When Pb3Si3N8 [P-6, no. 174] (biaxially strained by +1.6% in the (0001) plane, cell otherwise fixed) is calculated with r2SCAN, the total energy per atom referenced to zero strain is 4.927 meV/atom and the direction-averaged in-plane stress σip (positive for tension) is 3.868 GPa. We ran rVV10 on NaCl-type tin telluride (uniaxial strain ∥ [001]: -0.8%) and found that its total energy per atom referenced to zero strain is 1.034 meV/atom and its uniaxial normal stress (compression negative) is -0.958 GPa. When molybdenum diselenide (MoSe2) [C2/m, no. 12] ((100) in-plane biaxial strain of +0.75%) is calculated with r²SCAN+rVV10, the total energy per atom referenced to zero strain is 1.409 meV/atom and the direction-averaged in-plane stress σip (positive for tension) is 1.404 GPa. When RhCo3Al4 [P4/mmm] (+1.5% uniaxial strain along [001]) is calculated with MACE-MPA-0 (machine-learned potential), the total energy per atom referenced to zero strain is 1.696 meV/atom and the uniaxial normal stress (compression negative) is 2.946 GPa. When Cd3Zn5S6Te2 [P3m1] (-1.6% biaxial strain in the (0001) plane) is calculated with Stillinger-Weber (force field), the total energy per atom referenced to zero strain is 7.181 meV/atom and the direction-averaged in-plane stress σip (positive for tension) is -3.107 GPa. We ran r2SCAN on MoGe2 [P6222] (+1.5% biaxial strain in the (0001) plane) and found that its total energy per atom referenced to zero strain is 6.355 meV/atom and its direction-averaged in-plane stress σip (positive for tension) is 4.366 GPa. We ran CHGNet 0.3.0 (machine-learned potential) on Ba2LaTaO6 [C2/m] (+1% uniaxial strain along [100]) and found that its total energy per atom referenced to zero strain is 0.546 meV/atom and its uniaxial normal stress (compression negative) is 1.064 GPa. When MgCoIrSn [F-43m, no. 216] ((110) in-plane biaxial strain of -3%) is calculated with MACE-MPA-0 (machine-learned potential), the total energy per atom referenced to zero strain is 25.85 meV/atom and the direction-averaged in-plane stress σip (positive for tension) is -9.739 GPa. We ran MACE-MPA-0 (machine-learned potential) on PbGeSi4N8 [I-4, no. 82] ([100], [001] shear strain component = +1.5%) and found that its total energy per atom referenced to zero strain is 0.895 meV/atom and its shear component of the stress tensor is 1.698 GPa. When Al2B3P4As [R3m, no. 160] ((0001) in-plane biaxial strain of -1%) is calculated with SevenNet-l3i5 (machine-learned potential), the total energy per atom referenced to zero strain is 1.805 meV/atom and the direction-averaged in-plane stress σip (positive for tension) is -1.960 GPa. We ran PBEsol on calcium ferrite-type CaAl2O4 ((001) in-plane biaxial strain of -1.5%) and found that its total energy per atom referenced to zero strain is 5.479 meV/atom and its direction-averaged in-plane stress σip (positive for tension) is -6.282 GPa. When RbCrS2O8 [P-3, no. 147] ([0001], [1-100] shear strain component = +1.2%) is calculated with MACE-MPA-0 (machine-learned potential), the total energy per atom referenced to zero strain is 0.127 meV/atom and the shear component of the stress tensor is 0.228 GPa. We ran r2SCAN on In3Ga2BSb6 [P3m1, no. 156] (biaxially strained by +2% in the (11-20) plane, cell otherwise fixed) and found that its total energy per atom referenced to zero strain is 8.635 meV/atom and its direction-averaged in-plane stress σip (positive for tension) is 2.223 GPa. We ran rigid-ion Morse (force field) on lithium barium orthosilicate (Li2BaSiO4) [I-42m, no. 121] ((100) in-plane biaxial strain of -2%) and found that its total energy per atom referenced to zero strain is 3.985 meV/atom and its direction-averaged in-plane stress σip (positive for tension) is -2.711 GPa. We ran PBEsol on SrCd2As2 [P-3m1, no. 164] (uniaxial strain ∥ [0001]: +0.8%) and found that its total energy per atom referenced to zero strain is 0.257 meV/atom and its uniaxial normal stress (compression negative) is 0.576 GPa. When manganese monoboride (MnB) [Cmcm, no. 63] ((001) in-plane biaxial strain of +1%) is calculated with PET-OMat-S (machine-learned potential), the total energy per atom referenced to zero strain is 2.245 meV/atom and the direction-averaged in-plane stress σip (positive for tension) is 4.323 GPa.